Calculated properties

At the DFT-PBEsol level, PuSn₂ in P6/mmm shows a net moment of 1.9 μB/atom. According to DFT-PBEsol, Fe₃CoAl₂In₂ in P4mm (2 + 2 superlattice) has a net moment of 0.5 μB/atom. According to DFT-r2SCAN, CaFeRuNi₃ in P6/mmm (1 + 1 superlattice) has a net moment of 1.1 μB/atom. At the DFT-r2SCAN level, Y₂MnRh₂ in Immm shows a net moment of 0.9 μB/atom.